Simulation summary

Calculations on tetragonal ordered ZnSn0.5Ge0.5As2 (space group I-4, no. 82) with PET-MAD-S 1.6 (machine-learned potential) yield a bulk modulus of 61 GPa.
Calculations on a silver atom occupying a magnesium lattice site in antifluorite magnesium germanide (1 out of 16) with DFT-r2SCAN yield a lattice constant a of 6.345 Å, a mean distance from the doped site to its 4 nearest neighbours of 2.778 Å and a change in volume per atom of -0.394 %.
With MACE-MPA-0 (machine-learned potential), we obtain for C substituting for B in CsB3H3 (space group Fm-3m) (1 in 24) a substitution energy of 0.70 eV.
With SCAN+rVV10, we obtain for a two-dimensional crystal of monoclinic Sn2ZrF8 (space group C2/m, no. 12) (number of layers: 2) an ionization energy of 6.82 eV.
With r2SCAN+D3(BJ), we obtain for a neutral yttrium vacancy in rhombohedral Y6ZrO12 (space group R-3, no. 148) (relative to the pure elements, supercell of 38 atoms) (remark: doubtful: it includes the strain energy of another functional's geometry) a formation energy of 13.17 eV.
Calculations on a beryllium atom occupying an aluminum lattice site (4-fold site) in brownmillerite-type dicalcium aluminate (1 out of 8) with DFT-HSE06 yield a calculated widest gap near the Fermi level of 5.409 eV and a calculated gap between filled and empty levels of 0.000 eV.
With DFT-HSE06, we obtain for the tetragonal Sc4HfRu (110) surface (space group P4/mmm, no. 123) (4.5 Å thick film) (remark: doubtful: it includes the strain energy of another functional's geometry) a surface energy of 1.41 J/m2.
With DFT-r2SCAN, we obtain for Sn5GeSi4 (space group Cm) a lattice constant a of 7.396 Å, a lattice constant b of 21.25 Å and a lattice constant c of 4.265 Å.
Calculations on the tetragonal ZrTa2WC4 (100) surface (space group I-4m2, no. 119) (8.9 Å thick film) with r2SCAN+SOC yield a work function of 3.43 eV.
With DFT-r2SCAN, we obtain for rhombohedral ordered In0.25Al0.75Sb (space group R3m, no. 160) a lattice constant a of 4.436 Å and a lattice constant c of 43.51 Å.
Calculations on a neutral Ti interstitial in TiVSn2S8 (space group C2/m) (24-atom cell) with DFT-HSE06 yield a net spin moment of the cell of 4.68 μB and a largest spin moment on one atom of 1.908 μB.
With DFT-PBEsol, we obtain for tetragonal HfNb2VC4 (space group I4/mmm, no. 139) a density of states within about 0.4 eV of the Fermi level of 0.412 states/eV per atom.